Computed values

Within r²SCAN, the TaCo6Ga(331) surface (space group Fm-3m) is found to have a surface energy of 2.37 J/m².